Simulation summary

Within PBEsol, monoclinic ordered AlP0.8As0.2 [Cm] is found to have an E_form of -0.54 eV/atom.
tetragonal LaTiO2Se [P4/mmm] was studied in LDA, where its E_form equals -2.52 eV/atom.